Simulation summary

Calculations on an isolated pair of neutral Sc and Hg atoms (lowest electronic state found, relative to the separate atoms) with scalar-relativistic ωB97M-V (remark: not checked against measurements) yield an E_int at R = 0.3 Å of 9496.9 eV, an E_int at R = 0.35 Å of 6374.6 eV, an E_int at R = 0.4 Å of 4384.7 eV, an E_int at R = 0.45 Å of 3096.4 eV, an E_int at R = 0.5 Å of 2251.0 eV and an E_int at R = 0.6 Å of 1265.9 eV.
Calculations on perovskite-type SrTiO3 in which zinc replaces 1 of the strontium atoms in 8 formula units (stress-free, space group Amm2, pseudocubic axes a ≤ b ≤ c) with r2SCAN+rVV10 (remark: not checked against measurements; the cell is polar, so this may be a frozen ferroelectric's response; omits the quantum motion that keeps real SrTiO3 non-polar; includes local shifts around the defects) yield a P_ion (formal charges) of 29.3 μC/cm2.
Calculations on tetragonal (P42/nmc) ZrO2 with Ce on 6.25% of the cation sites, with the dopants filling adjacent cation planes in turn, normal to the polar phase's c axis (stress-free, Zr30Ce2O64 cell) with DFT-r2SCAN yield a smallest of the three pseudocubic lattice parameters of 5.115 angstrom, a middle pseudocubic lattice parameter of 5.116 angstrom and a longest pseudocubic axis of 5.245 angstrom.
With RPBE, we obtain for the (411) twin boundary in C11b WSi2 (remark: not checked against measurements; the cut leaves faces that lie above the crystal's plain ones) a work of separation of 3.18 J/m2.
Calculations on an In atom (neighbours O at 2.06, 2.08, 2.10, 2.16 and 2.18 Å; nearest metal Zn at 2.90 Å; 2.93 Å from the defect) at an O vacancy (charge +2; the missing O was bonded to 3 In; nearest metals In at 2.1 Å, In at 2.3 Å, In at 2.9 Å, Zn at 2.9 Å and Zn at 3.1 Å) in amorphous In-Zn oxide (In:Zn = 1:5) with HSE06 ΔSCF on r2SCAN geometries (remark: not checked against measurements; a learned potential made the glass; includes a lasting rearrangement of the glass; without the cell's charged background, about 0.2 eV higher per unit of positive charge) yield an In 3d chemical shift in binding energy, referenced to the average of all In sites in the defect-free film of -0.43 eV.
Calculations on the reaction O(surface) + 2 HF(g) → 2 F(surface) + H2O(g) on amorphous HfO2 with F (rearranged, 2.5 O replaced per nm², 2 F added per O removed) (cell area 1.20 nm²) with HSE06//r2SCAN+rVV10 (remark: not checked against measurements; a rebuilt layer, which a real surface needn't reach; one patch of a glass that a learned potential made; the slab may be too thin) yield a coverage-averaged reaction energy, 0 → this coverage of -1.43 eV and an incremental reaction energy, averaged from 1.7 per nm² up to this coverage of -1.68 eV.
With r2SCAN+rVV10//rev-vdW-DF2, we obtain for COOH on the Al-terminated (110) surface of Al3Ti (remark: the same calculation in rev-vdW-DF2 missed its lab check) an E_form (ref. H2O(g), CH4(g), H2(g)) of 1.63 eV.
Calculations on atomic O adsorbed on α-cristobalite SiO2(101) with 4.9 OCH3 per nm² (coverage 0.61 per nm², reacted: OH (with H from the surface, on C)) with r2SCAN+rVV10 yield a nonlocal dispersion contribution to the adsorption energy of -0.06 eV.
Calculations on H abstraction from AlH(N(CH3)3)* by the Cu(111) surface giving Al(N(CH3)3)* + H* with optB88-vdW//rev-vdW-DF2 (remark: the same calculation in rev-vdW-DF2 missed its lab check) yield a transition-state energy relative to the adsorbed reactant of 0.39 eV.
With DD-PBE0 on HSE06 geometries, we obtain for the Ag_{Si}–H_{i} pair in diamond cubic silicon [Fd-3m] (charge -1, spin 1/2, about Cs symmetry, nucleus: Si with 4 Si at 2.36 to 2.37 Å, 3.84 Å from the atom with the most spin, mean of 2 alike) (remark: not fully relaxed; the isotropic part lacks core polarization) an A_iso(²⁹Si) of -27.6 MHz and an anisotropic part b of the silicon-29 hyperfine interaction (where A∥ = a + 2b) of -4.11 MHz.
Calculations on the surface reaction CH2CHCHCH2(ads) + O(ads) → CH2CHCHCH(ads) + OH(ads) on Ru(10-11) with harmonic transition-state theory on r2SCAN+rVV10//rev-vdW-DF2 (remark: the same calculation in rev-vdW-DF2 missed its lab check on barriers) yield a log10 of the forward rate constant in s⁻¹ at 200 °C, per site at unit coverages of -1.0, a log10 of the forward rate constant in s⁻¹ at 300 °C, per site at unit coverages of 1.5, a log10 of the forward rate constant in s⁻¹ at 400 °C, per site at unit coverages of 3.3 and a common logarithm of the rate constant of the back reaction in s⁻¹ per site, at 300 °C and unit coverages of 3.0.
Calculations on hexagonal SrPd5 [P6/mmm] with r2SCAN + Boltzmann transport (remark: this method missed its lab check) yield an electrical resistivity due to phonon scattering at 673 K, current along a of 50.8 μΩ·cm, a c-axis phonon-limited resistivity at 673 K of 40.2 μΩ·cm and a directionally averaged electron-phonon resistivity at 673 K of 46.7 μΩ·cm.
Calculations on the reaction Mo(C6H6)2 → C12H11Mo* + H* (by C-H scission) on Cu2O(100) with 5.6 bridging OH per nm² (a model of copper's native oxide) (1.43 nm² cell, gas at 10 Pa) with transition-state theory on optB88-vdW//r2SCAN+rVV10 (remark: r2SCAN+rVV10 missed its lab check on sticking probabilities; a lower path may exist) yield an Arrhenius activation energy of the reaction from the adsorbed state at 250 °C of 1.51 eV, a log k (base 10, k in s⁻¹) for the surface reaction from the adsorbed state at 250 °C of -1.5 and a base-10 logarithm of the reverse rate coefficient in s⁻¹ at 250 °C of -1.7.
Calculations on ZrO2:(Lu,Ta) in the polar Pca2₁ phase, on 12.5% and 12.5% of cation sites respectively (zero pressure, single Zr24Lu4Ta4O64 SQS realization, uniform (no nucleation or domain walls) switching through the tetragonal phase) with DFT-r2SCAN (remark: the same calculation in r2SCAN+rVV10 missed its lab check; real films switch at far lower fields) yield an intrinsic coercive field from max. dE/dP along the path, forward switching of 9.2 MV/cm and an intrinsic coercive field from the maximum slope of the switching path, backward of 9.8 MV/cm.
Calculations on an F atom (bonded to Si) of intact adsorbed SiF4 on clean Mo(110) surface (adsorbate coverage of 0.89 per nm²) with RPBE ΔSCF on r2SCAN+rVV10 geometries (remark: its lab check passed, but had no case like this; at best metastable, as a reacted form is lower) yield a F 1s BE (vs. EF, one-point calibration to experiment) of 685.84 eV.
Calculations on the gas-phase reaction SnCl(OH)3 → SnCl(OH)2 + OH with ωB97M-V//PBE0-D3(BJ) in PySCF (remark: not checked against measurements) yield a bond dissociation enthalpy at 298 K of 359.3 kJ mol⁻¹.